| Formula | Case | Method | Remark | Rh-O distance in the transition state (breaking bond) [Å] | Magnitude of the transition state's imaginary frequency (rigid slab) [cm-1] | Net Bader charge on the adsorbate in the transition state [e] | Zero-point correction to the forward barrier [eV] |
|---|---|---|---|---|---|---|---|
| hfac ligand loss on Rh(211) (RhO(hfac)* → RhO* + hfac*) | hfac: hexafluoroacetylacetonate | rev-vdW-DF2 | the barrier may be too low, as DFT didn't follow the whole path; the saddle is mainly another motion than the bond's breaking | 3.68 | 30 | -1.27 | -0.01 |